{"formula": "Ga4Al3Sb4As3", "sg": "Imm2", "xc": "r²SCAN+SOC", "E_form [eV/atom]": -0.3}
{"formula": "ZrPt2Se3Te3", "sg": "P3m1", "xc": "OFR2", "remark": "doubtful: it includes the strain energy of another functional's geometry", "E_form [eV/atom]": -0.6}
{"formula": "Hg2Zn2SeTe3", "sg": "P3m1", "xc": "PBEsol", "E_form [eV/atom]": -0.3}
{"formula": "ordered Ge1.5Si0.5C", "sg": "Imm2", "xc": "OFR2", "remark": "doubtful: it includes the strain energy of another functional's geometry", "E_form [eV/atom]": 0.8}
{"formula": "PdCu2Zn2", "sg": "R-3m", "xc": "HSE06", "E_form [eV/atom]": -0.3}
{"formula": "ordered In2.5Al0.5Sb0.5P3.5", "sg": "R3m", "xc": "SG4", "remark": "doubtful: it includes the strain energy of another functional's geometry", "E_form [eV/atom]": -0.1}
{"formula": "Sr4Sb2O", "sg": "I4mm", "xc": "PBEsol", "E_form [eV/atom]": -1.6}
{"formula": "InSbSe2Te", "sg": "P3m1", "xc": "r²SCAN+D3(BJ)", "E_form [eV/atom]": -0.4}